Simulation summary

Compound  System  Method  Remark  Result
appearance of Cu⁺ from gas-phase CuH under electron impact (co-products: H + 2 e⁻)  -  r2SCAN-D4//ωB97X-D3(BJ)  not checked against measurements  thermodynamic energy threshold E_thr at 0 K 11.07 eV
single Rh adatom at a B-type step on Rh(111) with Ag in every other edge site  -  RPBE  the adatom is metastable, as it's lower once it enters or rearranges the surface; the added element's arrangement is assumed  adatom energy at the step bottom relative to the terrace -0.671 eV
V_O defect in the interface region of Si4O5N2 on Si(001)  2.7 Å into the amorphous Si4O5N2 from interface 2, at a site bonded to 2 Si  HSE06  one site in one model  net spin magnetic moment in charge state +2 0.00 Bohr magnetons; closest Si–Si distance across the vacancy at charge +2 4.76 Å
amorphous phase of In-Ga-Zn-O with 2:3:1 cation stoichiometry  In atom (neighbours O at 2.10, 2.16, 2.20 and 2.32 Å; nearest metal Ga at 3.02 Å; 2.14 Å from the defect) with the most spin in its sphere at an O vacancy (charge +1; the missing O was bonded to 1 In, 1 Ga and 1 Zn; nearest metals Ga at 1.7 Å, Zn at 2.0 Å, In at 2.1 Å, In at 3.2 Å and Zn at 3.5 Å)  LAK on r2SCAN geometries  not checked against measurements; a learned potential made the glass; the isotropic part lacks core polarization; this form is never the stable one in HSE06  ¹¹⁵In hyperfine tensor average (A_xx + A_yy + A_zz)/3 5589 MHz; smallest-magnitude eigenvalue of the In-115 hyperfine matrix 5482 MHz; second-strongest principal hyperfine coupling to the indium-115 nucleus 5483 MHz; principal hyperfine parameter A_ii of ¹¹⁵In (largest in magnitude) 5801 MHz
Ge  Ta_Ge center, net spin 1 μB at charge 0 and 2 μB at charge -1  HSE06  such values missed their lab check  luminescence band width at 0 K for capture of an electron by the defect with charge 0 0.05 eV; PL band width W(0 K) for hole capture by the -1 state 0.05 eV
amorphous InGaZnO4 of low density (5.53 g/cm³)  Zn atom (neighbours O at 1.85, 1.90 and 1.93 Å; nearest metal Ga at 3.01 Å; 2.41 Å from the defect) at an O vacancy holding one H (charge 0; as H on metal; the missing O was bonded to 2 In and 1 Zn; nearest metals In at 1.9 Å, In at 2.3 Å, Zn at 2.4 Å, In at 3.2 Å and Zn at 3.3 Å)  HSE06 on r2SCAN geometries  a learned potential made the glass; this form is never the stable one in HSE06  site-projected s spin magnetisation (PAW sphere) 0.001 electrons; p spin population ρ_p inside the atom's PAW sphere 0.004 electrons; atomic d spin population ρ_d within the PAW radius 0.003 electrons
N on O's site in amorphous Ga-Zn oxide (Ga:Zn = 1:5)  at an O site originally bonded to Ga at 1.80 Å, Ga at 1.82 Å, Zn at 1.96 Å  HISS  a learned potential made the glass; not checked against measurements, and a related check on crystals missed; one site in one model; includes a lasting rearrangement of the glass  (+1/-1) CTL below the CBM 1.61 eV; (+1/-1) CTL above the VBM 1.89 eV
substitutional nitrogen impurity (N_O) in an amorphous oxide of In and Zn in the atomic ratio 1:3  at an O site originally bonded to Zn at 2.02 Å, In at 2.11 Å, In at 2.11 Å, In at 2.45 Å  HSE06 (relaxed in HSE06)  a learned potential made the glass; not checked against measurements, and a related check on crystals missed; one site in one model  effective electron correlation energy (U) 0.21 eV
Ge-H oxidation of the Ge model cluster GeH(GeH3)2-H by HO2⁻(aq)  no further explicit waters, etchant at 1 mol/L, one-step oxidation  PBE0-D3(BJ)/SMD//B3LYP-D4  this method missed its lab check; with so few waters the separated reactants lie too high, so the etchant seems too reactive  relative Gibbs energy of the pre-reactive complex (25 °C, separated reactants as zero) 25.2 kJ mol⁻¹; Gibbs energy of activation Δ‡G at 25 °C referenced to the separated reactants (Ge–O and H–O bond making, Ge–H and O–O bond breaking) 84.7 kJ mol⁻¹; ΔG of the product complex vs. separated reactants (25 °C) -342.9 kJ mol⁻¹
reaction of adsorbed Al(C2H5)3Br with adsorbed TiBr3 to give adsorbed Al(C2H5)2Br and adsorbed Ti(C2H5)Br3 on Al-terminated γ-TiAl(110)  -  harmonic transition-state theory on r2SCAN+rVV10//rev-vdW-DF2  the same calculation in rev-vdW-DF2 missed its lab check on barriers; the slab's lower magnetic state isn't used  log10 of the backward rate constant in site⁻¹ s⁻¹ at 300 °C and unit coverages 2.5
the aqueous cleavage of the Si-H bond of Si(SiH3)(CH3)(OH)-H (a cluster model of silicon with carbon) by HF2⁻  3 further explicit waters, etchant at 1 mol/L, associative path  ωB97M-V/SMD//B3LYP-D4  this method missed its lab check  contribution of the gas-phase electronic energy to Δ‡G at T = 25 °C -60.0 kJ mol⁻¹; continuum solvation contribution to ΔG‡ at 25 °C 65.7 kJ mol⁻¹; zero-point correction to the Gibbs free energy barrier at 25 °C 2.6 kJ mol⁻¹; thermal enthalpy component of the free energy barrier at 25 °C 0.4 kJ mol⁻¹; entropic barrier −TΔS‡ at 25 °C 51.4 kJ mol⁻¹
gas-phase reaction Ru(CO)4(OH2) → Ru(CO)4 + H2O  -  a collision-limit estimate on r2SCAN-D4//PBE0-D3(BJ)  not checked against measurements  upper bound on log10(k∞/s⁻¹) at 200 °C 12.3; upper bound on log10(k∞/s⁻¹) at 300 °C 13.1
monoclinic HfO2  C_O–H_i pair, charge +3, at a 3-fold site of O, C1 symmetry, local vibrational mode: the 3rd highest of 5, a bend or wag of H across its bond to C  RPBE at r2SCAN's lattice  -  harm. freq. 1142 cm⁻¹
solid Zn2(S2CNEt2)4  molecular crystal, space group P21/c, 2 formula units per primitive cell  r2SCAN-D4//rev-vdW-DF2  the same calculation in rev-vdW-DF2 missed its lab check on differences between like compounds; melting and decomposition are ignored; this method overstates metal-organics' vapor pressures, on average over tenfold  common logarithm of the equilibrium vapor pressure in Pa at 25 °C -6.4; common logarithm of the equilibrium vapor pressure in Pa at 175 °C 1.8; common logarithm of the equilibrium vapor pressure in Pa at 225 °C 3.5; common logarithm of the equilibrium vapor pressure in Pa at 275 °C 4.8; temperature for a sublimation pressure of 1 Torr 456 K
elementary reaction WCl5* → WCl4* + Cl* on Si-terminated WSi2(112) (tetragonal phase) at a preadsorbed Si coverage of 14.5 nm⁻²  1.24 nm² cell  harmonic transition-state theory on rev-vdW-DF2  this method missed its lab check on clean surfaces' barriers; the search may have missed a lower arrangement of the layer  log10 of the forward rate coefficient in s⁻¹ at 200 °C 10.8; log10 of the forward rate coefficient in s⁻¹ at 300 °C 11.2; log10 of the forward rate coefficient in s⁻¹ at 400 °C 11.4; base-10 logarithm of the reactive sticking coefficient at 300 °C 0.0
dissociation of adsorbed SiHBr3 into SiBr3* and H* on Si-terminated Mo3Si(110)  -  r2SCAN+rVV10//rev-vdW-DF2  the same calculation in rev-vdW-DF2 missed its lab check; the barrier may be too low, as DFT didn't follow the whole path; it probably has a faster way to split  E_TS − E_IS, with the adsorbed reactant as initial state 0.49 eV; saddle-point energy with respect to the gaseous reactant -0.15 eV
β-Si3N4(0001) with 6.0 NH2 and 6.0 NH per nm²  reaction N-H* + ZnEt2 → N-ZnEt* + C2H6 (first ligand exchange), 1.50 nm² cell  transition-state theory on r2SCAN+rVV10  this method missed its lab check on barriers  log₁₀ of the rate of crossing the barrier from the gas, per free site, in s⁻¹, at p = 1 Torr and T = 100 °C -6.1; log₁₀ of the rate of crossing the barrier from the gas, per free site, in s⁻¹, at p = 1 Torr and T = 200 °C -4.8; log₁₀ of the rate of crossing the barrier from the gas, per free site, in s⁻¹, at p = 1 Torr and T = 300 °C -3.9; log₁₀ of the rate of crossing the barrier from the gas, per free site, in s⁻¹, at p = 1 Torr and T = 400 °C -3.2; log10 of the rate coefficient in s⁻¹ for crossing the barrier out of the adsorbed state at 100 °C -3.2; log10 of the rate coefficient in s⁻¹ for crossing the barrier out of the adsorbed state at 200 °C 0.2
amorphous phase of In-Ga-Zn-O with 3:1:1 cation stoichiometry  O atom (bonded to 2 In and 1 Ga; 3.29 Å from the defect) at an O vacancy holding two H (charge +2; as one H on metal and a hydroxyl; the missing O was bonded to 3 In and 1 Ga; nearest metals Ga at 1.7 Å, In at 2.3 Å, In at 2.6 Å, In at 2.9 Å and In at 3.3 Å)  r2SCAN  such values missed their lab check; a learned potential made the glass  ¹⁷O QCC (C_Q) 5.84 MHz; electric-field-gradient (EFG) asymmetry η 0.22
single gas-phase pair of neutral Be and Cl atoms  lowest electronic state found, relative to the separate atoms  scalar-relativistic PBE0  not checked against measurements  interaction energy ΔE_int at 0.07 Å 8842.4 eV; interaction energy ΔE_int at 0.1 Å 5259.8 eV; interaction energy ΔE_int at 0.125 Å 3707.3 eV; interaction energy ΔE_int at 0.15 Å 2751.2 eV; interaction energy ΔE_int at 0.2 Å 1684.3 eV; interaction energy ΔE_int at 0.25 Å 1118.1 eV
bare (111) face of copper  reaction C6H6N* + NH3 → aniline + NH2* at a full inhibitor layer of aniline (bound by aniline → C6H6N* + ½ H2; 5.4 per nm²), 1.48 nm² cell  r2SCAN+rVV10  the reference surface relaxed to a lower form  d_TS(H–N) of the bond formed in the reaction 1.35 Å; N–H separation at the saddle point for the bond that breaks 1.24 Å; N-Cu interatomic distance at the TS geometry (shorter of two bonds broken in the reaction) 2.83 Å; nitrogen–copper distance in the transition state for the longer of the two such bonds broken in the reaction 2.89 Å; lower bound on ν_imag of the transition state 1065 cm⁻¹; ZPE correction to E_TS (reference: separated reactants) -0.04 eV
Si  Os_i center, charge 0, spin 1, about Td symmetry, nucleus: Si with 4 Si at 2.36 Å, 6.08 Å from the atom with the most spin, mean of 24 alike  HSE06  the isotropic part lacks core polarization  smallest-magnitude principal value of the ²⁹Si hyperfine tensor -1.03 MHz; middle principal silicon-29 HFC value by magnitude -1.05 MHz; largest-magnitude principal value of the ²⁹Si hyperfine tensor -1.95 MHz
gas-phase dissociative electron attachment e⁻ + InH(NMe2) → In(NMe2) + H⁻  -  CCSD(T)//ωB97X-D3(BJ)  not checked against measurements  thermodynamic energy threshold E_thr at 0 K 0.31 eV
amorphous phase of In-Ga-Zn-O with 1:1:4 cation stoichiometry  O atom (bonded to 1 In and 3 Zn; 3.95 Å from the defect) at interstitial H (charge -1; as a hydroxyl; nearest metals Zn at 2.4 Å, Zn at 2.5 Å, Ga at 2.5 Å, Ga at 2.8 Å and In at 3.2 Å)  HSE06 on r2SCAN geometries  such values missed their lab check; a learned potential made the glass; it may ionize in a larger cell; metals trap two of the electrons, and in HSE06 such forms are almost never as stable as charge +1; includes a lasting rearrangement of the glass  ¹⁷O QCC (C_Q) -1.80 MHz
amorphous phase of In-Ga-Zn-O with 1:2:1 cation stoichiometry  O atom (of a hydroxyl; neighbours Ga at 1.81 Å (which has 4 O), In at 2.09 Å (5 O); H at 1.025 Å; 1.02 Å from the defect) at an O vacancy holding two H (charge +2; as one H on metal and a hydroxyl; the missing O was bonded to 1 Ga and 3 Zn; nearest metals Zn at 1.8 Å, Zn at 1.9 Å, Zn at 2.1 Å, Ga at 2.4 Å and In at 3.4 Å)  HSE06 on r2SCAN geometries  such values missed their lab check; a learned potential made the glass  ¹⁷O QCC (C_Q) 6.29 MHz; electric-field-gradient (EFG) asymmetry η 0.26